Computed values

orthorhombic cesium aluminate (Cmce); DFT-PBE; heat of formation: -2.48 eV atom⁻¹
tetragonal PtAuIn4 (P4/mmm); DFT-r2SCAN; heat of formation: -0.47 eV atom⁻¹
triclinic Lu2HfO5 (P-1); DFT-r2SCAN; heat of formation: -3.82 eV atom⁻¹
Ta2SiTe2 (R3m); DFT-r2SCAN; heat of formation: -0.31 eV atom⁻¹
Ni2In-type MnCoSi; DFT-r2SCAN; heat of formation: -0.37 eV atom⁻¹
monoclinic Li4AuCl5 (P2/c); r2SCANh; heat of formation: -1.73 eV atom⁻¹
Na2NiSiO4 (Pc); r2SCAN+U; heat of formation: -2.21 eV atom⁻¹
CeAlF6 (R-3); r2SCAN+U; heat of formation: -4.12 eV atom⁻¹
tetragonal lithium orthothiophosphate (I-42m); DFT-r2SCAN; heat of formation: -1.07 eV atom⁻¹
tetragonal Ba7Mn16P16 (P4/mmm); DFT-r2SCAN; heat of formation: -0.97 eV atom⁻¹
tetragonal NaBiO2 (P42mc); r2SCAN+rVV10; heat of formation: -1.46 eV atom⁻¹
cubic Th3Ni3Bi4 (I-43d); r2SCAN+rVV10; heat of formation: -0.74 eV atom⁻¹